Simulation summary

- calcite-type scandium orthoborate: r2SCAN lattice thermal conductivity along the most conductive direction at 300 K (BTE, r2SCAN) 18.33 W m⁻¹ K⁻¹, phonon mean free path at 50% cumulative lattice thermal conductivity at 300 K (BTE, r2SCAN) 33.0 nm, isotopically pure average lattice thermal conductivity at 300 K (r2SCAN, BTE) 18.13 W m⁻¹ K⁻¹